DFT results

bare Ru(0001), reaction HfCl4 → HfCl3* + Cl* at a full inhibitor layer of butylsilane (bound by SiH3(nBu) → SiC4H10* + H2; 6.3 per nm²), 1.57 nm² cell | r²SCAN+rVV10 (remark: not checked against measurements; from a constrained structure, not a true saddle; the inhibitors move aside, over an unknown barrier; the reference layer relaxed to a lower form) | TS energy relative to separated reactants 4.36 eV | transition-state energy relative to the adsorbed state 4.73 eV | transition-state destabilization by the inhibitor (positive if raised), inhibited minus uninhibited surface at their respective best sites 7.18 eV
a-HfO₂ surface terminated by OH (6.7 nm⁻²), with Ru(PhEt)(Et-chd) anchored through Ru to the O of a surface O-H group whose H has moved to the Et-chd ligand, reaction Ru(PhEt)(Et-chd·H)* + H2 → Ru(Et-chd·H)(H2)* + PhEt (with further changes of bonds), in-plane cell area 1.19 nm² | optB88-vdW//r²SCAN+rVV10 (remark: not checked against measurements; one patch of a glass that a learned potential made; other bonds change too; the precursor's own reaction is doubtful) | energy change of reaction from isolated reactants to adsorbed products -0.11 eV | ΔE_rxn (separated reactants → separated products) 0.20 eV | by-product desorption energy 0.31 eV
clean tungsten (110) surface, HfCl4 adsorbed on a full inhibitor layer of pinacolborane (bound by HBpin → BC6H12O2* + ½ H2; 2.7 per nm²), less one molecule per cell,, in-plane cell area 1.48 nm² | transition-state theory on rev-vdW-DF2//r²SCAN+rVV10 (remark: not checked against measurements; the inhibitors move aside, over an unknown barrier; with estimated vibrations) | activation energy of non-dissociative desorption at 250 °C (Arrhenius) 2.64 eV | log10 of the molecular desorption rate constant in s⁻¹ at 150 °C -13.1 | log10 of the molecular desorption rate constant in s⁻¹ at 250 °C -7.1 | log10 of the molecular desorption rate constant in s⁻¹ at 350 °C -3.0
bare TiN(100), reaction C7H5O2* → C7H5O* + O* at a full inhibitor layer of benzoic acid (bound by PhCOOH → C7H5O2* + ½ H2; 5.6 per nm²), 1.78 nm² cell | optB88-vdW//r²SCAN+rVV10 (remark: r2SCAN+rVV10 missed its lab check on layers' densities and losses; the products may lie far above their lowest places) | reaction energy to the adsorbed products 2.30 eV
amorphous SiO2 with 4.1 OH per nm², reaction O-H* + HfCp(NMe2)3 → O-Hf(C5H5)(NMe2)2* + HNMe2 (HfCp(NMe2)3 = (cyclopentadienyl)tris(dimethylamido)hafnium) at a full inhibitor layer of (dimethylamino)dimethyl(octyl)silane (bound by SiMe2(nOct)(NMe2) + H* → SiC10H23* + C2H7N; 2.8 per nm²), less one molecule per cell,, 1.45 nm² cell | HSE06-D3(BJ)//r²SCAN+rVV10 (remark: not checked against measurements; one patch of a glass that a learned potential made; the reference layer relaxed to a lower form; the slab has a lower form) | energy change of reaction from isolated reactants to adsorbed products -0.47 eV
bare Cu(111), reaction 2 PC8H18O3* → PC8H18O2* + PC8H17O3* + HO* at a full inhibitor layer of octylphosphonic acid (bound by OctPO3H2 → PC8H18O3* + ½ H2; 5.4 per nm²), 1.48 nm² cell | transition-state theory on r²SCAN+rVV10 (remark: this method missed its lab check on layers' densities and losses; a lower path may exist; faster ways of decomposing weren't searched; other bonds change too; the product can fall back, so it assumes a further step that takes 1 s; the products may lie far above their lowest places; with estimated vibrations) | log10 of the net rate per site in s⁻¹ at 150 °C, for this reaction in the absence of competing ones -23.4 | log10 of the net rate per site in s⁻¹ at 250 °C, for this reaction in the absence of competing ones -18.9 | log10 of the net rate per site in s⁻¹ at 350 °C, for this reaction in the absence of competing ones -15.9 | log10 of the net rate per site in s⁻¹ at 450 °C, for this reaction in the absence of competing ones -13.7
clean molybdenum (110) surface, reaction CH3O3S* → CH3O2S* + O* at a full inhibitor layer of methanesulfonic acid (bound by MeSO3H → CH3SO3* + ½ H2; 5.9 per nm²), in-plane cell area 1.54 nm² | transition-state theory on rev-vdW-DF2//r²SCAN+rVV10 (remark: r2SCAN+rVV10 missed its lab check on layers' densities and losses; faster ways of decomposing weren't searched; the product can fall back, so it assumes a further step that takes 1 s; the products may lie far above their lowest places; with estimated vibrations) | log10 of the net rate per site in s⁻¹ at 150 °C, for this reaction in the absence of competing ones -1.9 | log10 of the net rate per site in s⁻¹ at 250 °C, for this reaction in the absence of competing ones -1.5 | log10 of the net rate per site in s⁻¹ at 350 °C, for this reaction in the absence of competing ones -1.3 | log10 of the net rate per site in s⁻¹ at 450 °C, for this reaction in the absence of competing ones -1.1
amorphous MoO3 with 4.1 OH per nm² (a model of molybdenum's native oxide), reaction O-H* + Ru(tmm)(CO)3 → O-Ru(CO)3(tmm·H)* (Ru(tmm)(CO)3 = tricarbonyl(trimethylenemethane)ruthenium) at a full inhibitor layer of butanethiol (bound by BuSH + OH* → C4H9S* + H2O; 4.1 per nm²), less one molecule per cell,, 1.46 nm² cell, gas at 10 Pa | transition-state theory on rev-vdW-DF2//r²SCAN+rVV10 (remark: not checked against measurements; from a constrained structure, not a true saddle; one patch of a glass that a learned potential made; the product can fall back, so it assumes a further step that takes 1 s; with estimated vibrations) | log10 of the net rate per site in s⁻¹ at 150 °C, for this reaction in the absence of competing ones -13.9 | log10 of the net rate per site in s⁻¹ at 250 °C, for this reaction in the absence of competing ones -12.3 | log10 of the net rate per site in s⁻¹ at 350 °C, for this reaction in the absence of competing ones -12.4
disordered RuO2 layer on Ru(0001), with 3.8 OH per nm² (a model of ruthenium's native oxide), reaction Ru(EtCp)2 → C14H17Ru* + H* (by C-H scission; Ru(EtCp)2 = bis(ethylcyclopentadienyl)ruthenium) at a full inhibitor layer of (dimethylamino)trimethylsilane (bound by SiMe3(NMe2) + H* → SiC3H9* + C2H7N; 2.5 per nm²), 1.57 nm² cell | r²SCAN+rVV10 (remark: not checked against measurements; from a constrained structure, not a true saddle; one patch of a glass that a learned potential made) | transition-state destabilization by the inhibitor (positive if raised), inhibited minus uninhibited surface at their respective best sites 2.20 eV
bare WC(0001) with an outermost W layer, reaction Ru(dmbd)(CO)3 → C9H9O3Ru* + H* (by C-H scission; Ru(dmbd)(CO)3 = tricarbonyl(2,3-dimethylbutadiene)ruthenium), in-plane cell area 0.88 nm² | rev-vdW-DF2//r²SCAN+rVV10 (remark: r2SCAN+rVV10 missed its lab check on barriers; a lower path may exist; crowded by its periodic images) | transition-state energy relative to the adsorbed state 0.85 eV | TS energy relative to separated reactants -4.32 eV
clean cobalt (0001) surface, reaction Ru(tmm)(CO)3 → Ru(tmm)(CO)2* + CO* (Ru(tmm)(CO)3 = tricarbonyl(trimethylenemethane)ruthenium) at a full inhibitor layer of butanal (bound by butanal → C4H7O* + ½ H2; 6.1 per nm²), less one molecule per cell,, in-plane cell area 1.47 nm² | r²SCAN+rVV10 (remark: not checked against measurements; from a constrained structure, not a true saddle; the inhibitors move aside, over an unknown barrier; the reference layer relaxed to a lower form; the top may be a constrained point on the way into the layer) | TS energy relative to separated reactants 1.84 eV | transition-state destabilization by the inhibitor (positive if raised), inhibited minus uninhibited surface at their respective best sites 4.52 eV
wurtzite CoO(0001) with 5.7 bridging OH per nm² (a model of native cobalt oxide), reaction O-H* + Ru(cymene)(chd) → O-Ru(cymene)(chd·H)* (Ru(cymene)(chd) = (1,3-cyclohexadiene)(p-cymene)ruthenium), in-plane cell area 1.40 nm² | HSE06-D3(BJ)//r²SCAN+rVV10 (remark: not checked against measurements) | energy change of reaction from isolated reactants to adsorbed products -0.54 eV